Compound  Space group  Method  Computed band gap [eV]
GeSiN2O  Cc  SCAN0  6.54